When H3 O4 P1 in P21/c is calculated with LAK, the calculated band-gap energy is 6.5 eV.